{"formula": "CoMo3B3 (001)", "sg": "#63", "case": "terminated by Co over MoB", "xc": "DFT (r2SCAN)", "WF [eV]": 4.52}
{"formula": "GaInZn2Sc4 (10-11)", "sg": "#166", "case": "terminated by a half layer of In over Sc", "xc": "DFT (r2SCAN)", "WF [eV]": 3.54}
{"formula": "MnLaSiN (100)", "sg": "#129", "case": "terminated by MnLaSiN over MnLaSiN", "xc": "DFT (r2SCAN)", "WF [eV]": 3.28}
{"formula": "AuCu4Tb (100)", "sg": "#216", "case": "terminated by 2 Cu over Au", "xc": "DFT (r2SCAN)", "WF [eV]": 4.20}